Simulation summary

Within scalar-relativistic r2SCAN, the isolated neutral C–Sb diatomic system (lowest-energy electronic state found) is found to have a HOMO energy at 1.1 Å of -3.80 eV, a HOMO energy at 1.2 Å of -4.87 eV, a HOMO energy at 1.3 Å of -5.74 eV, a HOMO energy at 1.4 Å of -6.36 eV, a HOMO energy at 1.5 Å of -6.80 eV and a HOMO energy at 1.6 Å of -6.92 eV.
the gas-phase reaction In(vinyl)3 → In(vinyl)2 + vinyl was studied in ωB97M-V//PBE0-D3(BJ) (remark: not checked against measurements), where its BDE at 298 K equals 306.7 kJ mol⁻¹, its reaction Gibbs free energy at 298 K and 1 bar equals 252 kJ mol⁻¹, its reaction Gibbs free energy at 500 K and 1 bar equals 212 kJ mol⁻¹ and its reaction Gibbs free energy at 700 K and 1 bar equals 173 kJ mol⁻¹.
Mg on Ga's site at the coherent twin boundary on (111) in GaAs (space group F-43m) (a rotation twin, charge -1, relative to its site in the bulk on the polar fault's lower-energy side) was studied in HSE06 on r2SCAN geometries (VASP) (remark: not checked against measurements; uncertain by about 0.005 eV from the potential step across the fault), where its segregation energy E_seg (negative if favourable) in locally hexagonal stacking, 1.2 Å from the fault centre on the anion-face side equals -0.023 eV and its site energy at 2.0 Å from the fault center toward the cation face (cubic stacking) equals -0.014 eV.
The reaction [C4H9N]H* + HfCp(NMe2)3 → [C4H9N]Hf(C5H5)(NMe2)2* + HNMe2 (HfCp(NMe2)3 = (cyclopentadienyl)tris(dimethylamido)hafnium) at a full inhibitor layer of butylamine (bound by BuNH2 + OH* → C4H10N* + H2O; 4.2 per nm²) on amorphous HfO₂ with 6.7 OH per 100 Å² of surface (1.19 nm² surface unit cell) was studied in r2SCAN+rVV10 (remark: one patch of a glass that a learned potential made), where its shorter active H-N distance in the transition state equals 1.30 Å, its longer reacting H-N distance at the transition state equals 1.39 Å, its shorter active Hf-N distance in the transition state equals 2.28 Å and its longer reacting Hf-N distance at the transition state equals 2.55 Å.
Zn(C₂H₅)₂_ads + MoF₆_ads → Zn(C₂H₅)₂F_ads + MoF₅_ads over Mo(110) was studied in optB88-vdW//rev-vdW-DF2 (remark: the same calculation in rev-vdW-DF2 missed its lab check; an adsorbed state has a lower form, perhaps behind a barrier; the path may rise further; only an estimate, as no saddle converged; further bonds break past the saddle), where its activation energy relative to the separately adsorbed reactants equals 0.07 eV.
A Ga atom (bonded to 5 O; 3.93 Å from the defect) at interstitial H (charge -1; as a hydroxyl; nearest metals In at 2.4 Å, In at 2.5 Å, In at 2.8 Å, In at 2.9 Å and In at 2.9 Å) in amorphous In-Ga-Zn-O (In:Ga:Zn = 4:1:1) was studied in LAK on r2SCAN geometries (remark: such values missed their lab check; a learned potential made the glass; it may ionize in a larger cell; metals trap two of the electrons, and in HSE06 such forms are almost never as stable as charge +1; includes a lasting rearrangement of the glass; the sign means little, as η is near 1), where its nuclear quadrupole coupling constant C_Q of ⁷¹Ga equals -16.3 MHz.
Within r2SCAN-D4//ωB97X-D3(BJ), the polar dissociation of an isolated SnH₂(AsH₃) molecule to SnH(AsH₃)⁺ and H⁻ by electron impact (remark: not checked against measurements) is found to have a 0 K thermochemical threshold energy of 8.50 eV.
The band of the symmetric B-H stretch of BH2 bonded to two Si (one mode per cell) at the reacting site after the step B2H6(g) → BH3* + BH3(g) (at the two atoms of one dimer (bare Si and bare Si)) on otherwise H-terminated Si(001)-2×1 (2.4 nm² supercell) was studied in r2SCAN+rVV10 (remark: not checked against measurements; this method's intensities are noisy on Si and Ge, and weak ones by twofold or more; the product may have lower forms), where its IIR per cell (E ⊥ surface) equals 29 km/mol.
P/δ-Ni₂Si(100), Ni-terminated, axes b < a < c (1.05 nm² surface supercell) was studied in r2SCAN+rVV10//rev-vdW-DF2 (remark: not checked against measurements), where its mean reaction energy per adsorbate for forming the adlayer from PH₃(g) and H₂(g), at 15.3 nm⁻² equals -0.57 eV.
the O₃/Cu(111) adsorption system was studied in RPBE//rev-vdW-DF2 (remark: the same calculation in rev-vdW-DF2 missed its lab check on binding energies; some starts fell apart, so it may be short-lived), where its ΔG_ads (harmonic approximation, 200 °C, 10 Pa) equals -0.27 eV, its ΔG_ads (harmonic approximation, 300 °C, 10 Pa) equals -0.02 eV and its ΔG_ads (harmonic approximation, 400 °C, 10 Pa) equals 0.23 eV.
hydrogenation of the surface acac ligand to Hacac* by NH₃*, leaving NH₂*, on Ru(10-15) (Hacac: acetylacetone (enol), acac: acetylacetonate) was studied in rev-vdW-DF2 (remark: not checked against measurements), where its reaction energy with each species adsorbed separately equals 0.04 eV.
Within HSE06 on r2SCAN geometries, an In atom (with a share of the trapped electrons; neighbours O at 2.05, 2.25 and 2.35 Å; H at 2.23 Å; nearest metal In at 2.91 Å; 1.71 Å from the defect) at an O vacancy holding one H (charge -1; as H on metal; the missing O was bonded to 3 In and 1 Ga; nearest metals In at 1.7 Å, Ga at 2.2 Å, In at 2.2 Å, Ga at 2.5 Å and Ga at 3.5 Å) in amorphous indium gallium oxide with an atomic In:Ga ratio of 2:1 (remark: such values missed their lab check, which had only other elements; a learned potential made the glass; metals trap two of the electrons, and in HSE06 such forms are almost never as stable as charge +1) is found to have a quadrupole coupling constant C_Q of ¹¹⁵In of -461 MHz and an EFG asymmetry parameter η of 0.77.